Calculations on rhodium silicide (#62) with PBEsol on r²SCAN geometries yield a formation enthalpy of -0.88 eV per atom. In experiments on RhSi (P213), the formation enthalpy is -122.17 kJ/mol, or -0.63312 eV/atom.
Calculations on Mo3Al (#223) with PBEsol on r²SCAN geometries yield a formation enthalpy of -0.24 eV per atom.
Calculations on nickel disilicide (#225) with PBEsol on r²SCAN geometries yield a formation enthalpy of -0.45 eV per atom. As measured, it has a formation enthalpy of -94.2 kJ/mol (298 K).
With r²SCAN+rVV10 on rescaled r²SCAN geometries, we obtain for HfB2 (P6/mmm) a formation enthalpy of -1.11 eV per atom. When it is measured, the formation enthalpy is -80 kcal/mol (298 K).